## Bi8MoAs7S24 in P1
r²SCAN+rVV10 results
bulk modulus K: 25 GPa

## Ni2Si3 in Pnma
r²SCAN results
bulk modulus K: 146 GPa

## Ni7Pt in Fm-3m
r²SCAN results
bulk modulus K: 206 GPa

## HfTaN in P3m1
r²SCAN results
bulk modulus K: 245 GPa

## Sc3In2Se6 in C2/m
r²SCAN+rVV10 results
bulk modulus K: 45 GPa

## Sr2Ag3In in Cm
r²SCAN+rVV10 results
bulk modulus K: 48 GPa

## BaGe(AsO4)2 in C2/m
r²SCAN results
bulk modulus K: 69 GPa

## Hf3ZrC4 in Pm-3m
PBEsol results
bulk modulus K: 246 GPa

## LaIn5 in Immm
r²SCAN results
bulk modulus K: 51 GPa

## Sc2In4O9 in P-3c1
r²SCAN+U results
bulk modulus K: 181 GPa

## BaGa2I6 in P42/m
r²SCAN+rVV10 results
bulk modulus K: 7 GPa

## schafarzikite-type CoSb2O4
r²SCAN+U results
bulk modulus K: 58 GPa

## Bi2GeSe4 in R-3m
r²SCAN+rVV10 results
bulk modulus K: 38 GPa

## Al2CTe in I-42d
r²SCAN results
bulk modulus K: 96 GPa

## BaMg6Ag4 in P-6m2
r²SCAN results
bulk modulus K: 47 GPa

## Sc31ZrAg32 in Im-3m
r²SCAN results
bulk modulus K: 89 GPa

## half-Heusler ZrRuSb
r²SCAN+rVV10 results
bulk modulus K: 152 GPa

## NiSnS in Pca21
r²SCAN+rVV10 results
bulk modulus K: 114 GPa

## Pt2BiSb in P-6m2
r²SCAN+rVV10 results
bulk modulus K: 134 GPa

## VP2O7 in P21
r²SCAN+U results
bulk modulus K: 71 GPa

## pyrochlore Ca2Ru2O7
r²SCAN results
bulk modulus K: 168 GPa

## Mg4O(AsO4)2 in P21/c
r²SCAN results
bulk modulus K: 99 GPa

## La5Te7 in C2/m
r²SCAN+rVV10 results
bulk modulus K: 48 GPa

## K5Bi4 in C2/m
r²SCAN+rVV10 results
bulk modulus K: 15 GPa